Task: estimate the DFT-PBEsol result for a kink in a step parallel to the [1-11] direction on the (110) facet of W [Im-3m, No. 229] (unreconstructed, from the vicinal (17 14 -5) surface with kinks 11.8 Å apart and terraces 9.2 Å wide, for the W atom with 7 neighbours within 3.28 Å).
Answer: outward displacement from the bulk position normal to the vicinal surface -0.24 Å, mean bond-length relaxation (d − d_bulk)/d_bulk -4.1 % and centroid of the occupied d-projected DOS with respect to EF -2.16 eV

Q: What does DFT (r2SCAN) give for the metal with the most spin at an O vacancy holding one H (charge 0; with one electron trapped on metals) in amorphous In-Ga-Zn-O (In:Ga:Zn = 2:1:2) (remark: not checked against measurements; a learned potential made the glass; this method's Ga and In couplings were 30 to 70% too small in two measured radicals; the isotropic part lacks core polarization; such forms are almost never the stable ones; some sites may ionize in a larger cell; some sites have a separate and much higher structure than the next lower charge's)?
A: The isotropic ¹¹⁵In hyperfine coupling, mean over 8 sites where that is In is 4352 MHz, the minimum isotropic ¹¹⁵In hyperfine coupling constant among 8 sites where that atom is In is 1930 MHz, the Fermi-contact term of the ¹¹⁵In hyperfine interaction (highest value among 8 sites where that atom is In) is 6523 MHz, the variation (1σ) of the isotropic hyperfine coupling constant of the ¹¹⁵In nucleus over 8 sites where that metal is In is 1801 MHz, the isotropic ¹¹⁵In hyperfine constant averaged over the 3 sites coordinated by 3 O is 5221 MHz and the isotropic ¹¹⁵In hyperfine constant averaged over the 5 sites coordinated by 4 O is 3830 MHz.

Q: What does harmonic transition-state theory on rev-vdW-DF2 give for cyclo[C(CHCH)CHCHCHCH](ads) → cyclo[C(CHC)CHCHCHCH](ads) + H(ads) over Al-terminated Ni2Al3 (10-11) (remark: this method missed its lab check on barriers)?
A: The decadic logarithm of the forward rate coefficient in s⁻¹ at 200 °C is 4.6, the decadic logarithm of the forward rate coefficient in s⁻¹ at 300 °C is 6.2, the decadic logarithm of the forward rate coefficient in s⁻¹ at 400 °C is 7.3 and the log10 kb (s⁻¹ per site, unit coverages) at 300 °C is 3.2.

Q: What does ωB97M-V//ωB97X-D3(BJ) give for the gas-phase dissociative ionization e⁻ + MgH(NEt2) → Mg(NEt2) + H⁺ + 2 e⁻ (remark: not checked against measurements)?
A: The thermodynamic threshold energy at 0 K is 16.60 eV.